Simulation summary

- SbSeO [I4/mmm, no. 139], keeping the SbSO lattice: HSE (remark: without LO-TO splitting) highest optical phonon frequency at Γ 429 1/cm
- CdHg2SeTe2 [Imm2, no. 44], at 3 GPa: r²SCAN (remark: without LO-TO splitting) highest optical phonon frequency at Γ 187 1/cm
- SrLaCu2P2 [P-3m1]: GGA-PBEsol (remark: without LO-TO splitting) highest optical phonon frequency at Γ 303 1/cm
- Ba2ScZrO6 [C2/m], on the lattice of Ba2YZrO6: GGA-PBEsol (remark: without LO-TO splitting) highest optical phonon frequency at Γ 670 1/cm
- ordered Sn0.2Ge0.4Si0.4 [R3m, no. 160]: GGA-PBEsol (remark: without LO-TO splitting) highest optical phonon frequency at Γ 383 1/cm
- Na2PtI6 [R-3]: rVV10 (remark: without LO-TO splitting) highest optical phonon frequency at Γ 164 1/cm
- Al4MgSr [P6/mmm, no. 191], uniaxial [11-20] strain of -2%: PET-MAD-S 1.6 (machine-learned potential) (remark: without LO-TO splitting) highest optical phonon frequency at Γ 333 1/cm
- Sr5Se4Te [I4/m]: r²SCAN (remark: without LO-TO splitting) highest optical phonon frequency at Γ 168 1/cm
- ordered Ga0.75Al0.25P0.5Sb0.5 [R3m, no. 160]: PET-OMat-S (machine-learned potential) (remark: without LO-TO splitting) highest optical phonon frequency at Γ 410 1/cm
- AlRhZrBa [F-43m, no. 216]: GGA-PBEsol (remark: without LO-TO splitting) highest optical phonon frequency at Γ 231 1/cm
- SeTe2 [P1, no. 1]: r²SCAN+D3(BJ) (remark: without LO-TO splitting) highest optical phonon frequency at Γ 176 1/cm
- A15 PtTi3, at 4.5 GPa: MEAM (force field) (remark: without LO-TO splitting) highest optical phonon frequency at Γ 385 1/cm